Neutral interstitial hydrogen in AuNi₃La₂As₄ (#115) (30-atom cell) was studied in r²SCAN, where its max. displacement of host atoms equals 0.463 angstrom.
Within r2SCAN+D3(BJ), Y₃Sb₂S (#164) is found to have a mean density of states in a window of roughly ±0.2 eV centred on EF of 0.272 states/eV per atom.
AlCoY₂(110) surface (#123) (4.8 Å film) was studied in PBEsol+SOC, where its magnetic moment per atom equals 0.10 μB/atom.
A neutral Sr-on-Nb antisite in Sr2CoNbO6 (Fm-3m) (40-atom cell) was studied in mBEEF, where its total spin magnetic moment of the cell equals 9 μB and its maximum spin magnetic moment on a single atom equals 2.174 μB.
Within MACE-MPA-0 (machine-learned potential), Ni₂Mn (#141) is found to have a stiffness matrix element C44 of 117.0 GPa, a νH of 0.271, an isotropic aggregate VP of 5.825 km s⁻¹, a shear sound speed (polycrystalline) of 3.265 km s⁻¹ and a ΘD (elastic) of 476.3 K.
A neutral gold vacancy (site 3 of 5) in Au₅Ta (#38) (36-atom cell, Ta-rich) was studied in GGA-PBEsol, where its defect formation enthalpy ΔHf equals 0.55 eV.
The (11-20) surface of Sc3S2 (R-3m) (3.6 Å film) was studied in HSE (remark: doubtful: it includes the strain energy of another functional's geometry), where its surface energy per unit area equals 1.20 J/m2.
Within rev-vdW-DF2, AlCu₂Ca (#160) is found to have a calculated band gap Eg of 0.00 eV.
Within optB88-vdW, neutral interstitial oxygen in AgLuCs₂Br₆ (#225) (30-atom cell) is found to have a calculated widest gap in the density of states around EF of 2.554 eV and a calculated energy of the lowest unoccupied state relative to the highest occupied state of 2.554 eV.
Within r²SCAN, a germanium dopant on a lead site in pyrite-type lead dioxide (25% Ge) is found to have a lattice parameter along the a axis of 5.199 angstrom, a ⟨dNN⟩ (dopant site, 6-fold coordination) of 1.929 angstrom and a relative change in volume per atom of -9.142 %.
A tungsten dopant on an arsenic site in Cu₃AsS₄ (#215) (1 in 4) was studied in HSE, where its substitution energy E_sub equals -0.66 eV.
The (100) surface of Cu3InSe4 (I-42m) (14.0 Å film) was studied in HSE (remark: doubtful: it includes the strain energy of another functional's geometry), where its surface energy per unit area equals 0.62 J/m2.
A vanadium dopant on a hafnium site in a sheet of TaHfS₂Se₂ (1 in 6) was studied in HISS, where its calculated widest gap in the density of states around EF equals 0.948 eV, its calculated energy of the lowest unoccupied state relative to the highest occupied state equals 0.948 eV, its total spin magnetic moment of the cell equals 1 μB and its maximum spin magnetic moment on a single atom equals 2.484 μB.
Within HSE, HgCdC₄N₄Se₄ (#1) is found to have a calculated widest gap in the density of states around EF of 3.282 eV and a calculated energy of the lowest unoccupied state relative to the highest occupied state of 3.282 eV.
SrPbBaBN3 (I4/mmm) was studied in GGA-PBEsol, where its onset energy of strong light absorption (abs. coeff. 10/μm) equals 1.532 eV, its reflectance at 589 nm equals 24.05 %, its refractive index at 589 nm equals 2.653, its Im(ñ) at 589 nm equals 0.793, its refractive index at 193 nm equals 1.844 and its Im(ñ) at 193 nm equals 1.295.
Within B3LYP, SnCa₂SiO₆ (#12) is found to have a ΘD (elastic) of 644.2 K.
K2HF (R-3m) was studied in HISS, where its calculated Eg (direct) equals 6.166 eV and its harmonic average of the effective mass of holes over crystal directions equals 3.957 m0.
GaRh₂YSi(100) surface (#129) (8.1 Å film) was studied in HSE, where its calculated band gap Eg equals 0.00 eV.
Within MACE-MPA-0 (machine-learned potential), Fe3Co2Ni5 (P2/m) is found to have an atomic volume of 11.3 A^3/atom.
A neutral scandium vacancy (8-fold site) in Ag₃PdSc₄ (#123) (32-atom cell, from the pure elements) was studied in MS-B86bl (remark: doubtful: it includes the strain energy of another functional's geometry), where its defect formation enthalpy ΔHf equals 2.14 eV.
A sodium dopant on a calcium site in ordered Sr₀.₅Ca₀.₅Si₂ (#164) (1 in 4) was studied in LAK, where its substitution energy E_sub equals 1.00 eV.
Within HSE, a neutral nickel vacancy (12-fold site) in In₂Ni₆C (#123) (36-atom cell) is found to have a mean density of states in a window of roughly ±0.4 eV centred on EF of 0.416 states/eV per atom.
Within HSE03+SOC, a 2D form of Al₂MgSe₄ (#166) (2 layers) is found to have an ionization energy of 5.22 eV.
Within GAM, the (10-10) surface of HfNi3Ge2 (P63/mmc) (7.0 Å film) (remark: doubtful: it includes the strain energy of another functional's geometry) is found to have a surface energy per unit area of 1.93 J/m2.
Ni₃CoFe (#107) was studied in TM (remark: doubtful: it includes the strain energy of another functional's geometry), where its E_f equals -0.01 eV/atom.
FeTlS₂(100) surface (#12) (5.0 Å film) was studied in HSE, where its calculated band gap Eg equals 0.00 eV.
Within AM05, a neutral ruthenium vacancy (next to 2 Co, 4 Ge, 4 Ru and 4 Si) in Co₃Ru₃Ge₂Si₄ (#38) (36-atom cell, from the pure elements) (remark: doubtful: it includes the strain energy of another functional's geometry) is found to have a defect formation enthalpy ΔHf of 0.97 eV.
Au₂MgCa(110) surface (#123) (4.8 Å film) was studied in HISS+SOC (remark: doubtful: it includes the strain energy of another functional's geometry), where its surface energy per unit area equals 0.71 J/m2.
A neutral gold antisite on the nickel site in Zn₄Cu₂AuNi (#166) (32-atom cell, from the pure elements) was studied in r²SCAN, where its defect formation enthalpy ΔHf equals 0.03 eV.
Pb substituting for Ga (site 1 of 2) in In3GaAs4 (Cm) (1 in 6) was studied in HISS, where its calculated energy of the lowest unoccupied state relative to the highest occupied state equals 0.000 eV.
TaAs (tantalum arsenide) (#194) was studied in GGA-PBEsol, where its mean density of states in a window of roughly ±0.2 eV centred on EF equals 0.293 states/eV per atom and its avg. Fermi velocity vF equals 4.036 10⁵ m/s.
Zn₃Ga₂RuSc₃ (#189) was studied in HSE, where its E_f equals -0.46 eV/atom.